Calculated properties

When the gas-phase dissociation HCS → CH + S is calculated with ωB97M-V//ωB97X-D3(BJ) (remark: not checked against measurements), the BDE at 0 K is 6.04 eV. When the gas-phase dissociation ZnMe(vinyl) → Zn(vinyl) + CH3 is calculated with B2GP-PLYP-D3(BJ)//ωB97X-D3(BJ) (remark: not checked against measurements), the BDE at 0 K is 3.12 eV. We ran CCSD(T)//ωB97X-D3(BJ) on the gas-phase dissociation BH3(thf) → BH3 + THF (thf: tetrahydrofuran) (remark: not checked against measurements) and found that its BDE at 0 K is 0.87 eV. When the gas-phase dissociation Al(nPr)Cl2 → AlCl2 + nPr is calculated with PBE0-D3(BJ)//ωB97X-D3(BJ) (remark: not checked against measurements), the BDE at 0 K is 3.22 eV. When SbCl2(NCO)(g) dissociating to SbCl2(g) and NCO(g) is calculated with CCSD(T)//ωB97X-D3(BJ) (remark: not checked against measurements), the BDE at 0 K is 3.41 eV. We ran r²SCAN-D4//ωB97X-D3(BJ) on the gas-phase dissociation SiH2(NMe2)2 → SiH2(NMe2) + NMe2 (remark: not checked against measurements) and found that its BDE at 0 K is 3.58 eV. When the reaction FeH2(CO)4(g) → FeH(CO)4(g) + H(g) is calculated with ωB97M-V//ωB97X-D3(BJ) (remark: not checked against measurements), the BDE at 0 K is 2.76 eV. We ran CCSD(T)//ωB97X-D3(BJ) on the gas-phase dissociation CuCl(NCMe) → CuCl + MeCN (NCMe: acetonitrile) (remark: not checked against measurements) and found that its BDE at 0 K is 1.93 eV. When the gas-phase dissociation TiH3 → TiH2 + H is calculated with PBE0-D3(BJ)//ωB97X-D3(BJ) (remark: not checked against measurements), the BDE at 0 K is 2.41 eV. When the gas-phase dissociation Hmmp → mmp + H (parent molecule: 1-methoxy-2-methyl-2-propanol, mmp: 1-methoxy-2-methyl-2-propoxyl radical) is calculated with ωB97M-V//ωB97X-D3(BJ) (remark: not checked against measurements), the BDE at 0 K is 4.49 eV. When RuH(PF3)(g) dissociating to RuH(g) and PF3(g) is calculated with CCSD(T)//ωB97X-D3(BJ) (remark: not checked against measurements), the BDE at 0 K is 2.13 eV. We ran ωB97M-V//ωB97X-D3(BJ) on the reaction VOF2(g) → VOF(g) + F(g) (remark: not checked against measurements; unsure, as CCSD(T) disagrees) and found that its BDE at 0 K is 5.45 eV. When the gas-phase dissociation SiBr(NMe2)3 → SiBr(NMe2)2 + NMe2 is calculated with B2GP-PLYP-D3(BJ)//ωB97X-D3(BJ) (remark: not checked against measurements), the BDE at 0 K is 4.15 eV. When the gas-phase dissociation Ta(NEt2)3 → Ta(NEt2)2 + NEt2 is calculated with ωB97M-V//ωB97X-D3(BJ) (remark: not checked against measurements), the BDE at 0 K is 3.62 eV. When the reaction ScCl2I(g) → ScClI(g) + Cl(g) is calculated with r²SCAN-D4//ωB97X-D3(BJ) (remark: not checked against measurements), the BDE at 0 K is 5.20 eV. When the reaction NbFCl(g) → NbF(g) + Cl(g) is calculated with CCSD(T)//ωB97X-D3(BJ) (remark: not checked against measurements), the BDE at 0 K is 5.19 eV. We ran B2GP-PLYP-D3(BJ)//ωB97X-D3(BJ) on the gas-phase dissociation SiHClBr → SiHBr + Cl (remark: not checked against measurements) and found that its BDE at 0 K is 3.35 eV. We ran r²SCAN-D4//ωB97X-D3(BJ) on the reaction InFBr2(g) → InBr2(g) + F(g) (remark: not checked against measurements) and found that its BDE at 0 K is 4.40 eV. We ran PBE0-D3(BJ)//ωB97X-D3(BJ) on the reaction GeF4(NH3)(g) → GeF3(NH3)(g) + F(g) (remark: not checked against measurements) and found that its BDE at 0 K is 5.16 eV. We ran PBE0-D3(BJ)//ωB97X-D3(BJ) on the gas-phase dissociation HfH(vinyl)3 → Hf(vinyl)3 + H (remark: not checked against measurements) and found that its BDE at 0 K is 3.22 eV. We ran r²SCAN-D4//ωB97X-D3(BJ) on the reaction BFI2(g) → BI2(g) + F(g) (remark: not checked against measurements) and found that its BDE at 0 K is 6.73 eV. We ran PBE0-D3(BJ)//ωB97X-D3(BJ) on the gas-phase dissociation AlBr3(NCMe) → AlBr2(NCMe) + Br (NCMe: acetonitrile) (remark: not checked against measurements) and found that its BDE at 0 K is 4.42 eV. When the reaction SiFCl2Br(g) → SiCl2Br(g) + F(g) is calculated with ωB97M-V//ωB97X-D3(BJ) (remark: not checked against measurements), the BDE at 0 K is 6.56 eV. When the gas-phase dissociation ScCl2(OEt) → ScCl(OEt) + Cl is calculated with PBE0-D3(BJ)//ωB97X-D3(BJ) (remark: not checked against measurements), the BDE at 0 K is 5.19 eV.